Computed values

When W2Ta2C3 (space group C2/m) is calculated with PET-OMat-S (machine-learned potential), the bulk modulus K is 282 GPa.
When ZnNiP (space group P4/nmm) is calculated with PET-OMat-S (machine-learned potential), the bulk modulus K is 120 GPa.
We ran PET-OMat-S (machine-learned potential) on Zr<sub>2</sub>NiAl (space group Pmm2) and found that its bulk modulus K is 104 GPa.
When BiSO (space group I4/mmm) is calculated with DFT (PBEsol), the bulk modulus K is 80 GPa.
We ran DFT (PBEsol) on V3C2N (space group Immm) and found that its bulk modulus K is 331 GPa.
When Fe<sub>3</sub>Ir (space group Pm-3n) is calculated with DFT (PBEsol), the bulk modulus K is 183 GPa.
We ran MACE-MPA-0 (machine-learned potential) on Nb<sub>2</sub>IrPt<sub>5</sub> (space group I4/mmm) and found that its bulk modulus K is 266 GPa.
When Sc2PdRh (space group P4/mmm) is calculated with HSE06 hybrid DFT, the bulk modulus K is 132 GPa.
When Li<sub>2</sub>YScSe<sub>2</sub>S<sub>2</sub> (space group P2/m) is calculated with PET-OMat-S (machine-learned potential), the bulk modulus K is 46 GPa.
When ordered NaBa<sub>0.75</sub>Sr<sub>0.25</sub>As (space group P-43m) is calculated with HSE06 hybrid DFT, the bulk modulus K is 28 GPa.
We ran PET-MAD-S 1.6 (machine-learned potential) on CaMgZn2Ga (space group I-4m2) and found that its bulk modulus K is 54 GPa.
We ran DFT (PBEsol) on InGa<sub>5</sub>P<sub>6</sub> (space group P3m1) and found that its bulk modulus K is 80 GPa.
When Ti<sub>2</sub>Os (space group P-3m1) is calculated with DFT (PBEsol), the bulk modulus K is 203 GPa.
We ran DFT (PBEsol) on CaYSe<sub>2</sub> (space group P4/mmm) and found that its bulk modulus K is 70 GPa.
When BaZn<sub>2</sub>Ni (space group R3m) is calculated with PET-OMat-S (machine-learned potential), the bulk modulus K is 42 GPa.
When ordered Mg<sub>0.5</sub>Zn<sub>0.5</sub>SiP<sub>2</sub> (space group I-4) is calculated with PET-MAD-S 1.6+D3(BJ) (machine-learned potential), the bulk modulus K is 81 GPa.
We ran PET-OMat-S (machine-learned potential) on Y6SnGeC2 (space group Fm-3m) and found that its bulk modulus K is 81 GPa.
We ran DFT (PBEsol) on LiScCuAl (space group F-43m) and found that its bulk modulus K is 86 GPa.
We ran MACE-MPA-0+D3(BJ) (machine-learned potential) on ordered Rb<sub>2</sub>Sr<sub>2</sub>As<sub>0.5</sub>P<sub>0.5</sub>Bi (space group I4mm) and found that its bulk modulus K is 20 GPa.
When Fe<sub>7</sub>Pd (space group R-3m) is calculated with EAM (force field), the bulk modulus K is 177 GPa.
When ordered CeCoSi<sub>1.5</sub>Ge<sub>1.5</sub> (space group C2) is calculated with DFT (PBEsol), the bulk modulus K is 124 GPa.
We ran DFT (PBEsol) on BeCdHgTe<sub>3</sub> (space group P3m1) and found that its bulk modulus K is 45 GPa.
When KLaTe<sub>2</sub> (space group R-3m) is calculated with optB88-vdW, the bulk modulus K is 27 GPa.
When ScIn2AlN4 (space group Cmmm) is calculated with DFT (PBEsol), the bulk modulus K is 203 GPa.